Calculated properties

crystal, space group, case, functional, result
trigonal CdPbS2, No. 156, on the lattice of PbCdSe2, HSE06@PBE, computed minimum vertical band gap 2.377 eV
trigonal ordered Ga0.875Al0.125S, No. 156, +2% biaxial strain in the (0001) plane, HSE06+D3, computed minimum vertical band gap 2.332 eV; directionally averaged hole effective mass (harmonic mean) 0.683 m_0; total energy per atom referenced to zero strain 7.103 meV/atom; mean in-plane stress σ_∥ (positive = tensile) 2.695 GPa
orthorhombic C3H3BrO2, No. 36, at 2 GPa, DD-r2SCANH, computed minimum vertical band gap 5.447 eV; 50th-percentile optical transition energy 12.05 eV
monoclinic C12H8AuN5O3, No. 5, -, HSE06+D3(BJ), computed minimum vertical band gap 2.388 eV; directionally averaged hole effective mass (harmonic mean) 1.611 m_0